Simulation summary

Task: estimate the HSE06 hybrid DFT result for P substituting for S (site 3 of 5) in Zn7S5Te2 (P1) (1 in 10) (remark: doubtful: it includes the strain energy of another functional's geometry).
Answer: energy of substitution 2.27 eV

Task: estimate the r2SCAN+D3(BJ)-ATM result for Re on the Ge site (Re_Ge) in lithium niobate-type ZnGeO3 (1 of 8 replaced).
Answer: energy of substitution 1.44 eV